DFT (r2SCAN) gives AuNi$_{4}$Sc (space group F$\bar{4}$3m, cubic) a bulk modulus B$_{0}$ of 167 GPa.

the RPA on the rivals' mixture (on r2SCAN's orbitals) predicts that Sr$_{2}$OTe (space group P4/nmm, tetragonal) has an E$_{RPA}$(compound) − E$_{RPA}$(competing phases) of 8 meV per atom.